Simulation summary

* bare TiN(100), surface Ti atom (bonded to 5 N, and to N of the adsorbate; level with the adsorbate-free surface's top heavy atom; one of 4 alike) beside the adsorbed product of the step Sn(NMe2)4 → Sn(NMe2)3* + NMe2*, coverage 0.86 per nm²: PBEsol ΔSCF on r2SCAN+rVV10 geometries (remark: its lab check passed, but had no case like this; its calibration, in a metal, may not carry over; the product may have lower forms) binding energy of the Ti 2p3/2 photoemission line (zero at the Fermi level, calibrated using one measured line) 455.01 eV